{"compound": "ZrLa₂S₅", "space_group": "Pnma", "system": "(1 0 0) surface plane, outermost layer ZrS, subsurface 2 S", "method": "r2SCAN", "outward relaxation of surface Zr atoms relative to the slab center [angstrom]": -0.76, "outward relaxation of surface S atoms relative to the slab center [angstrom]": 0.03}
{"compound": "zinc-blende InP", "space_group": "F-43m", "system": "(110) surface, ending in InP over InP", "method": "r2SCAN+rVV10", "outward relaxation of surface In atoms relative to the slab center [angstrom]": -0.44, "outward relaxation of surface P atoms relative to the slab center [angstrom]": 0.23}
{"compound": "GaO", "space_group": "Imm2", "system": "(0 1 0) surface plane, outermost layer half a layer of O, subsurface Ga", "method": "r2SCAN", "outward relaxation of surface O atoms relative to the slab center [angstrom]": -0.11}
{"compound": "Mg2Ta2O7", "space_group": "P-1", "system": "(001) surface, ending in O over O and Ta", "method": "r2SCAN", "outward relaxation of surface O atoms relative to the slab center [angstrom]": 0.04}